When MoO2Br2 adsorbed on a full inhibitor layer of (dimethylamino)trimethylsilane (bound by SiMe3(NMe2) → SiC5H14N* + ½ H2; 2.0 per nm²), less one molecule per cell, on bare Mo(110) (1.54 nm² cell) is calculated with r2SCAN+rVV10, the shortest distance from the molecule's O to the surface's Mo is 2.04 angstrom, the shortest Mo–Mo distance between the molecule and the surface is 2.30 angstrom, the height of the precursor Mo atom above the topmost heavy atom of the undisturbed layer is -2.9 angstrom and the adsorbate net charge from Bader analysis is -2.47 e.